{"formula": "AuCuNiSn intermetallic", "sg": "Pmn2_1", "case": "+1% axial strain in the [001] direction", "xc": "r²SCAN", "density of states within about 0.2 eV of the Fermi level [states/eV per atom]": 0.427}
{"formula": "C15 NaPt2", "sg": "Fd-3m", "xc": "optB88-vdW", "shear modulus (Hill average) [GPa]": 70.83, "Young's modulus (Hill average) [GPa]": 179.5, "elastic constant C11 [GPa]": 199.2, "elastic constant C12 [GPa]": 93.25, "elastic constant C44 [GPa]": 86.01, "Poisson's ratio (Hill average)": 0.267}
{"formula": "AlB5N6", "sg": "Amm2", "case": "under 3 GPa", "xc": "LDA", "remark": "doubtful", "hole mass (harmonic mean over directions) [m_e]": 1.132}
{"formula": "Fe6PtNi intermetallic", "sg": "P4/mmm", "case": "-1.5% strain along the [100] axis, no transverse cell relaxation", "xc": "SevenNet-0 (machine-learned potential)", "energy relative to the unstrained cell [meV/atom]": 3.341, "uniaxial stress, positive in tension [GPa]": -5.921}
{"formula": "AlB4N4P", "sg": "R3m", "xc": "MACE-MPA-0 (machine-learned potential)", "lowest optical phonon at the zone centre (negative if imaginary) [cm⁻¹]": 138.6}
{"formula": "MnPdPt2 intermetallic", "sg": "P4mm", "case": "lattice parameters set to MnPdCo2 values", "xc": "LDA", "density of states within about 0.2 eV of the Fermi level [states/eV per atom]": 1.226, "spin polarisation near the Fermi level [%]": -5.50, "largest spin moment on one atom [μB]": 3.227}
{"formula": "CuPd2AuSn2 intermetallic", "sg": "P-3m1", "case": "under 5 GPa", "xc": "r²SCAN", "density of states within about 0.2 eV of the Fermi level [states/eV per atom]": 0.242}
{"formula": "HfSnS3Se", "sg": "Cm", "case": "-2% biaxial strain in the (001) plane", "xc": "rev-vdW-DF2", "energy relative to the unstrained cell [meV/atom]": 6.067, "mean in-plane stress, positive in tension [GPa]": -2.112}
{"formula": "CdHgSe2 (cadmium mercury selenide)", "sg": "P-4m2", "xc": "MACE-MPA-0 (machine-learned potential)", "volume [Å³ per atom]": 30.7}
{"formula": "TbCo2Ge (terbium cobalt germanide)", "sg": "Pnma", "xc": "GGA-PBE", "lattice constant a [Å]": 7.182, "lattice constant b [Å]": 6.428, "lattice constant c [Å]": 5.505}
{"formula": "Ga4AsN3", "sg": "P-43m", "xc": "PBEsol+D3", "volume [Å³ per atom]": 14.0}
{"formula": "CuPt-ordered Ga2PAs", "sg": "R3m", "case": "+2.4% strain along the [0001] axis, no transverse cell relaxation", "xc": "GFN1-xTB (tight binding)", "energy relative to the unstrained cell [meV/atom]": 4.841, "uniaxial stress, positive in tension [GPa]": 2.725}